Zr2Al [I4/mcm] (+1.5% axial strain in the [100] direction) was studied in PBEsol, where its softest optical mode frequency at q = 0 (negative if unstable) equals 81.14 cm^-1.